| Compound | Symmetry | Functional | Result |
|---|---|---|---|
| rhombohedral Mg1 Pb5 Se6 | R32 | HSE06 | calculated E_gap 1.38 eV |
| HfRu2Cu | P4/mmm | r2SCAN | atomic volume 14.6 Å3/atom |